Computed values

compound & space group & case & functional & remark & result & experimental value \\
\hline
Heusler MnCo2Si & Fm-3m & -0.5% biaxial strain in the (001) plane & LAK & - & near-Fermi-level density of states (DOS, window half-width ≈ 0.2 eV) 0.266 states/eV per atom; average Fermi velocity 6.045 10⁵ m/s; spin polarization around the Fermi energy 90.76 %; maximum spin magnetic moment on a single atom 3.201 Bohr magnetons & unstrained MnCo2Si (L21, Fm-3m): ordered moment 3.6 μB (for Mn) \\
Sc$_{2}$SeSn & R$\bar{3}$m, rhombohedral & - & SCAN+rVV10 & - & near-Fermi-level density of states (DOS, window half-width ≈ 0.2 eV) 0.692 states/eV per atom; average Fermi velocity 3.138 10⁵ m/s & - \\
Pt2Cu & P63/mmc & - & TPSS & - & near-Fermi-level density of states (DOS, window half-width ≈ 0.2 eV) 0.915 states/eV per atom & - \\
CrB-type vanadium monoboride & Cmcm, orthorhombic & -2.4% [010] uniaxial strain, lateral dimensions fixed & GGA-PBEsol & - & near-Fermi-level density of states (DOS, window half-width ≈ 0.2 eV) 0.287 states/eV per atom; average Fermi velocity 4.018 10⁵ m/s; total energy per atom referenced to zero strain 11.54 meV per atom; uniaxial stress (+ tensile, − compressive) -17.93 GPa & - \\
ordered Hf$_{0.5}$Ti$_{0.5}$Ge & R$\bar{3}$m, rhombohedral & - & HSE & - & near-Fermi-level density of states (DOS, window half-width ≈ 0.2 eV) 0.189 states/eV per atom; average Fermi velocity 5.765 10⁵ m/s & - \\
barium digermanide & R$\bar{3}$m, rhombohedral & - & optPBE-vdW & - & near-Fermi-level density of states (DOS, window half-width ≈ 0.2 eV) 0.183 states/eV per atom; average Fermi velocity 4.059 10⁵ m/s & - \\
Al$_{4}$InLa$_{2}$Zn$_{3}$ & P$\bar{4}$m2, tetragonal & - & GGA-PBEsol & - & near-Fermi-level density of states (DOS, window half-width ≈ 0.2 eV) 0.287 states/eV per atom; modulus of rigidity (Hill average) 50.49 GPa; modulus of elasticity (Hill average) 124.2 GPa; C11 132.4 GPa; C12 33.71 GPa; C13 58.72 GPa & - \\
AgCu$_{2}$I$_{4}$ & P$\bar{4}$2m, tetragonal & -1.2% isotropic strain within the (001) plane & mTASK & doubtful: the average over energy may be far from the value at the Fermi level itself, and can even change the other way & near-Fermi-level density of states (DOS, window half-width ≈ 0.2 eV) 0.777 states/eV per atom & - \\
Hf$_{2}$MoZr & P4/mmm, tetragonal & constrained to the ZrTi$_{2}$Mo lattice & LDA (VWN) & - & near-Fermi-level density of states (DOS, window half-width ≈ 0.2 eV) 1.351 states/eV per atom; average Fermi velocity 4.090 10⁵ m/s & - \\
Ta3MoAl2C2 & P3m1 & - & r2SCAN+SOC & - & near-Fermi-level density of states (DOS, window half-width ≈ 0.2 eV) 0.327 states/eV per atom & - \\
B82-AlZr$_{2}$ & P6$_{3}$/mmc, hexagonal & - & GGA-PBEsol & - & near-Fermi-level density of states (DOS, window half-width ≈ 0.2 eV) 0.917 states/eV per atom & - \\
Ga$_{2}$In$_{2}$N$_{5}$Sb & R3m, rhombohedral & - & GGA-PBEsol & - & near-Fermi-level density of states (DOS, window half-width ≈ 0.2 eV) 0.342 states/eV per atom & - \\